Ca2Au3Sn2 (space group C2/m), neutral Sn vacancy (11-fold site), 42-atom cell
functional: HSE06
density of states within about 0.4 eV of the Fermi level: 0.298 states/eV per atom

yttrium zinc nickel germanide YZnNiGe₂ (space group No. 119), Hf atom occupying an Y lattice site (Hf_Y), 1/5 substitution
functional: optB88-vdW
density of states within about 0.4 eV of the Fermi level: 0.257 states/eV per atom

Th3P4-type As₄Np₃, Si atom occupying an As lattice site (Si_As), 1/16 substitution
functional: PBEsol
density of states within about 0.4 eV of the Fermi level: 2.475 states/eV per atom
spin polarisation near the Fermi level: 83.45 %
net spin moment of the cell: 37.12 μB
largest spin moment on one atom: 3.019 μB

intermetallic Sc₆InGa (space group No. 123), Nb atom occupying a Sc lattice site (Nb_Sc) (next to 4 In and 8 Sc), 1/24 substitution
functional: r2SCAN+SOC
density of states within about 0.4 eV of the Fermi level: 1.286 states/eV per atom

intermetallic Pd₇Au₂ (space group No. 162)
functional: LDA
density of states within about 0.4 eV of the Fermi level: 1.469 states/eV per atom

tantalum tungsten molybdenum sulfide Ta₂WMoS₈ (space group No. 156)
functional: v2-sregTM
density of states within about 0.4 eV of the Fermi level: 0.326 states/eV per atom

intermetallic Ir₄Ga₃Al (space group No. 123), neutral Ir-on-Ga antisite (Ir_Ga) (site 1 of 2), 32-atom supercell
functional: r2SCAN+SOC
density of states within about 0.4 eV of the Fermi level: 0.308 states/eV per atom

intermetallic Ag₂GaAl₄ (space group No. 166), Cd atom occupying an Ag lattice site (Cd_Ag), 1/8 substitution
functional: r2SCAN
density of states within about 0.4 eV of the Fermi level: 0.306 states/eV per atom

intermetallic LaMnAl₃ (space group No. 166), Mg atom occupying a Mn lattice site (Mg_Mn), 1/7 substitution
functional: HSE06
remark: doubtful: the average over energy may be far from the value at the Fermi level itself, and can even change the other way
density of states within about 0.4 eV of the Fermi level: 0.214 states/eV per atom

rubidium potassium palladium fluoride Rb₂KPdF₆ (space group No. 87), neutral F self-interstitial (Fᵢ), 30-atom supercell
functional: PBEsol
density of states within about 0.4 eV of the Fermi level: 0.423 states/eV per atom

α-Ta2C (space group P-3m1), Ni substituting for Ta, 1 in 18
functional: HSE06
density of states within about 0.4 eV of the Fermi level: 0.224 states/eV per atom

intermetallic CaSn₂ (space group No. 166)
functional: rMS-RPBEl
density of states within about 0.4 eV of the Fermi level: 0.206 states/eV per atom

intermetallic Mg₆Rh₂Pt (space group No. 164), Ir atom occupying a Pt lattice site (Ir_Pt), 1/4 substitution
functional: OFR2
density of states within about 0.4 eV of the Fermi level: 0.315 states/eV per atom

intermetallic NiGa₅ (space group No. 140), Pt atom occupying a Ni lattice site (Pt_Ni), 1/4 substitution
functional: r2SCAN+rVV10
remark: doubtful
density of states within about 0.4 eV of the Fermi level: 0.210 states/eV per atom

zirconium germanide Zr₃Ge (space group No. 1), neutral Zr-on-Ge antisite (Zr_Ge), 32-atom supercell
functional: HSE06
density of states within about 0.4 eV of the Fermi level: 0.721 states/eV per atom

Y3GeC (space group Cmcm), (100) surface, 3.7 Å film
functional: PBEsol
density of states within about 0.4 eV of the Fermi level: 0.861 states/eV per atom

intermetallic CaScTiPt₂ (space group No. 119), Ta atom occupying a Sc lattice site (Ta_Sc), 1/5 substitution
functional: HISS
density of states within about 0.4 eV of the Fermi level: 0.515 states/eV per atom

alpha-elemental tin (space group No. 227), substitutional Zn (Zn_Sn), 1/32 substitution
functional: PBEsol
remark: doubtful
density of states within about 0.4 eV of the Fermi level: 0.279 states/eV per atom

intermetallic Ba₂Zn₆In (space group No. 164)
functional: HSE06
density of states within about 0.4 eV of the Fermi level: 0.443 states/eV per atom

tantalum niobium phosphide Ta₃Nb₅P₈ (space group No. 8), neutral Nb vacancy defect (Vac_Nb) (site 2 of 5), 32-atom supercell
functional: r2SCAN
density of states within about 0.4 eV of the Fermi level: 0.361 states/eV per atom

intermetallic Mg₅Ni (space group No. 189), neutral Mg vacancy defect (Vac_Mg) (next to 9 Mg and 3 Ni), 36-atom supercell
functional: HSE06
density of states within about 0.4 eV of the Fermi level: 0.363 states/eV per atom

intermetallic MgLa₂Zn₃In₄ (space group No. 115), neutral In-on-Zn antisite (In_Zn) (4-fold site), 30-atom supercell
functional: r2SCAN+D3(BJ)-ATM
density of states within about 0.4 eV of the Fermi level: 0.301 states/eV per atom

intermetallic La₂Pd₂In (space group No. 127), Ag atom occupying a Pd lattice site (Ag_Pd), 1/12 substitution
functional: HISS
density of states within about 0.4 eV of the Fermi level: 0.516 states/eV per atom

intermetallic Mo₃Ir₂Cu₃ (space group No. 155)
functional: r2SCAN
density of states within about 0.4 eV of the Fermi level: 0.648 states/eV per atom

intermetallic La₃YSn₄ (space group No. 8)
functional: PBEsol
density of states within about 0.4 eV of the Fermi level: 0.737 states/eV per atom
shear modulus (Hill average): 32.78 GPa
Young's modulus (Hill average): 84.03 GPa
highest zone-centre vibration of the computed cell: 157.6 cm⁻¹
energy of mixing from LaSn and YSn in the Cmcm structure: 15.55 meV/atom
Poisson's ratio (Hill average): 0.282

AsPtSbSr (space group No. 38)
functional: PBEsol
density of states within about 0.4 eV of the Fermi level: 0.361 states/eV per atom

Ti6IrPd (space group Pm-3), Cu substituting for Ir, 1 in 4
functional: PBEsol
density of states within about 0.4 eV of the Fermi level: 1.317 states/eV per atom

L12 Cu₃Pd, Au atom occupying a Pd lattice site (Au_Pd), 1/8 substitution
functional: r2SCAN
density of states within about 0.4 eV of the Fermi level: 0.308 states/eV per atom

C₃OTi₄ (space group No. 65), B atom occupying a C lattice site (B_C) (site 2 of 2), 1/12 substitution
functional: r2SCAN
density of states within about 0.4 eV of the Fermi level: 0.305 states/eV per atom

LiNi2P2 (space group I4/mmm), Al substituting for Li, 1 in 5
functional: HSE06
density of states within about 0.4 eV of the Fermi level: 0.341 states/eV per atom

calcium palladium silicide Ca₂Pd₃Si (space group No. 166)
functional: r2SCAN+SOC
density of states within about 0.4 eV of the Fermi level: 0.342 states/eV per atom

YAu2Si2 (space group I4/mmm), Sb substituting for Si, 1 in 10
functional: HSE06
density of states within about 0.4 eV of the Fermi level: 0.180 states/eV per atom